Computed values

| compound | space group | system | functional | remark | result | experiment |
|---|---|---|---|---|---|---|
| SrMg₂Pd | Cmcm | - | r2SCAN | - | crystallographic density D_x 3.97 g/cm³; energy above the convex hull of competing phases -16 meV per atom; cohesive energy of the solid 2.78 eV per atom; Fermi-level density of states 0.60 per eV per atom | - |
| BiSbSe3 | Pnma | - | G0W0 with spin-orbit coupling | - | theoretical E_g 0.93 eV | - |
| La₁₁Y₁₂SbO₂₄(O₂)₁₂ | Cm | - | r2SCAN | - | mean atomic volume 14.1 Å3/atom | - |
| CdWN₂ | P6₃mc | - | r2SCAN+rVV10 | - | ΔE_f -0.27 eV per atom | - |
| V₃MoO₆ | R3 | (011̄2) facet | r2SCAN+U | - | H adsorption energy at an anion site -0.01 eV | - |
| magnesium indium sulfide | Fd3̄m | H interstitial | the study of a defect (r2SCAN+rVV10, against HSE06's band edges) | - | mid-gap defect formation energy in the most favourable chemical-potential limit 1.12 eV | - |
| Hf₄BeN₂ | Cmcm | (023) facet | r2SCAN | - | work function Φ 3.54 eV | - |
| KVOF₄ | P2₁/c | - | r2SCAN | - | theoretical E_g 3.81 eV | - |
| Ca2TaMoO6 | P21/m | - | r2SCAN+U | - | crystallographic density D_x 6.14 g/cm³; energy above the convex hull of competing phases -13 meV per atom | - |
| α-magnesium pyrovanadate | P2₁/c | - | r2SCAN | - | depth of the electron polaron state below the conduction band minimum 1.78 eV; electron self-trapping energy 0.86 eV; energy gain from electron self-localization on a metal or metalloid atom 0.86 eV | - |
| Ba6AgIn3 | P21/m | - | r2SCAN+rVV10 | - | ΔE_f -0.40 eV per atom | - |
| CuIn₃P₂Te₂ | P4̄m2 | - | r2SCAN | - | elastic shear modulus 27 GPa; Young modulus 70 GPa | - |
| HoCuW₂O₈ | P2/c | - | r2SCAN | 4f moments left out | magnetic moment 0.00 μB/atom | - |
| C₆H₆ON₂S₂ | P2₁/c | - | r2SCAN+rVV10 | - | bulk elastic modulus 12 GPa | - |
| sodium lutetium sulfide | R3̄m | (0001) facet | HSE06, as a correction to r2SCAN+rVV10 | - | HSE06 ionization potential 3.46 eV; E_vac − E_C (HSE06) 0.23 eV | - |
| Cu₂InAlSe₄ | I4̄ | - | HSEsol | - | theoretical E_g 1.50 eV | - |
| ordered In₀.₅Al₀.₅N | Pmc2₁ | - | HSE06 | - | theoretical E_g 2.56 eV | In0.5Al0.5N (alloy, wurtzite, P63mc): optical gap 2.56 eV (film, sputtered on sapphire, degenerate n-type 10^20-10^21 cm-3, Burstein-Moss shifted) |
| Lu5NiPb3 | P-62m | (10-10) surface, no spin | r2SCAN+rVV10 | - | surface energy γ 1.14 J/m2 | - |
| Mg₂CdO₃ | P3̄m1 | neutral O vacancy | r2SCAN with the RPA's correction | - | O vacancy formation energy with RPA correction 4.59 eV | - |
| ordered InSb₀.₁₂₅As₀.₈₇₅ | F4̄3m | (110) facet | the study of adsorption in HSE06 (starting from r2SCAN's structures) | on one of two sides that nearly tie | E_ads(O) from HSE06 1.41 eV; E_ads(S) from HSE06 0.26 eV; oxygen adsorption energy minus sulfur adsorption energy with the HSE06 hybrid functional 1.15 eV | - |
| Li₂SnTeO₆ | P3̄1c | (0001) facet | r2SCAN | - | electron affinity at the semilocal level 3.55 eV; semilocal IP 7.02 eV | - |
| SrPrCu2Ge2 | P-3m1 | - | r2SCAN | - | ΔE_f -0.61 eV per atom | - |
| Sc₁₂ZrAl₃ | P6̄m2 | (101̄1) facet | RPBE | - | DFT-RPBE adsorption energy E_ad of molecularly adsorbed N₂ -3.21 eV | - |
| Fe₃PdN | Pm3̄m | - | r2SCAN | - | maximum local moment m_max 2.70 μB; saturation magnetisation μ_0M_s 1.80 T; magnitude of the spin polarisation of the Fermi-level density of states 80 %; energy of the lowest non-ferromagnetic order relative to the ferromagnetic state 111 meV per magnetic atom | - |
| Er7Ni2Te2 | Imm2 | (011) surface | r2SCAN | on the first side of (011), with the saddle 0.38 eV below the gas | r²SCAN barrier height E_b for dissociative chemisorption of gaseous NH₃ 0.00 eV | - |
| Ag8Mg3Ga4WF28 | P1 | - | HSEsol | - | magnetic moment 0.00 μB/atom | - |
| MgZn₂Te₃ | Cc | - | HSE06, intrinsic part, bands filled at 300 K | - | intrinsic spin Hall conductivity calculated with HSE06 -2 ħ/e S/cm; SHC for spin along the spin-current direction (HSE06) 0 ħ/e S/cm | - |
| CaB₂C₆ | Cccm | no spin | r2SCAN | - | crystallographic density D_x 2.14 g/cm³; cohesive energy of the solid 6.90 eV per atom; Fermi-level density of states 0.003 per eV per atom | - |
| ordered CdSe₀.₇₅S₀.₂₅ | Pmn2₁ | Na interstitial | a hydrogen-like model (on r2SCAN's band mass) | a hydrogen-like estimate | donor depth below E_c 0.02 eV; ionisation energy of the defect's deepest level with respect to the closer band edge 0.02 eV | - |
| CdC₂O₂N₂H₆I₂ | P1̄ | In dopant on a Cd site | the study of a defect in HSE06 (with r2SCAN+rVV10's lattice and size correction) | - | acceptor transition level of the defect above the valence band maximum (HSE06) 2.28 eV; ionisation energy of the defect's deepest level with respect to the nearer band edge (HSE06) 1.87 eV; impurity donor depth below the bottom of the conduction band with the HSE06 hybrid functional 1.87 eV | - |
| Sr₈Al₁₂O₂₄TeSe | P4̄3m | - | HSE06 | - | ΔE_f -3.09 eV per atom | - |
| MgTiNi2Sb2 | I-42d | - | r2SCAN+rVV10 | - | elastic shear modulus 74 GPa; Young modulus 185 GPa | - |